Simulation summary

| Formula | Space group | System | Method | Remark | Result |
|---|---|---|---|---|---|
| V2CrCo | P4/mmm, #123 | neutral vacant Cr site (Va_Cr), supercell of 32 atoms | BEEF-vdW | - | density of states N(E) averaged over approximately E_F ± 0.4 eV 1.034 states/eV per atom; spin polarization around the Fermi energy 23.12 %; net μ_spin per cell 7.719 Bohr magnetons; largest local spin magnetic moment μ_spin 1.013 Bohr magnetons |
| ZnIn5As5Sb | Fmm2 | far pair | DFT (LDA) | doubtful: it includes the strain energy of another functional's geometry | pair binding energy (negative = bound) -0.079 eV |
| TiNbMo2N4 | P-6m2 | neutral Mo vacancy, 32-atom cell | DFT-PBEsol | - | average displacement of first-nearest-neighbor atoms away from the defect site 0.029 Å; maximum atomic displacement in the host lattice 0.191 Å |
| Ca3NiAl3Si2 | P-62m, #189 | (10-10)-oriented surface, slab thickness = 17.7 Å | SCAN+rVV10 | - | E_vac − E_F 3.1 eV |
| YSeF | P4/nmm | - | DFT-PBEsol | - | computed largest energy gap near the Fermi level 0.816 eV; computed energy of the lowest unoccupied state relative to the highest occupied state 0.816 eV |
| Sr3AsSb | Pmmn, #59 | - | PET-OMAD-S+D3(BJ) (machine-learned potential) | - | enthalpy of formation -1.1 eV per atom |
| MgNi6As3P | P-6m2 | - | PBEsol+DMFT | - | largest long-lived d-shell local moment in the paramagnetic state 0.073 Bohr magnetons; largest instantaneous d-electron local moment 1.003 Bohr magnetons; QP mass enhancement 1.271 |
| Sc4InGaN2 | P-6m2, #187 | - | DFT (LDA) | - | density of states N(E) averaged over approximately E_F ± 0.2 eV 0.534 states/eV per atom |
| Ta2RhC | R-3m, #166 | vanadium incorporated on the Ta sublattice, on 1 of 14 sublattice sites | DFT (r2SCAN) | - | a-axis length 3.052 Å; unit cell dimension c 20.31 Å; average nearest-neighbor distance at the 3-coordinate dopant site 2.045 Å; lattice volume change on a per-atom basis -1.148 % |
| CaGeTe2 | R-3m, #166 | As incorporated on the Te sublattice (As_Te), on 1 of 14 sublattice sites | MACE-MPA-0 (machine-learned potential) | - | substitutional energy 0.6 eV |
| La2PtPd5 | Pbam, #55 | - | DFT-PBEsol | - | a-axis length 5.876 Å; b 11.75 Å; unit cell dimension c 4.156 Å |
| Au2Zn2Al | Cmc2_1, #36 | - | DFT-PBEsol | - | volume per atom 16 Å^3/atom |
| Zr2RhAu6 | C2/m | - | hybrid DFT (HSE06) | - | density of states N(E) averaged over approximately E_F ± 0.2 eV 0.302 states/eV per atom |
| Mg3Zn5S5Se3 | P3m1, #156 | As incorporated on the Se sublattice (As_Se) (site 3 of 3), on 1 of 12 sublattice sites | r2SCAN+D3(BJ)-ATM | doubtful: the moment doesn't fit the electron count, so bands are partly filled on this k-mesh | net μ_spin per cell 0.557 Bohr magnetons; largest local spin magnetic moment μ_spin 0.158 Bohr magnetons |
| CaCu2Al | R3m, #160 | - | hybrid DFT (HSE06) | doubtful: it includes the strain energy of another functional's geometry | enthalpy of formation -0.2 eV per atom |
| AuAg | Pmma, #51 | (110)-oriented surface, slab thickness = 12.2 Å | r2SCAN+SOC | - | E_vac − E_F 4.6 eV |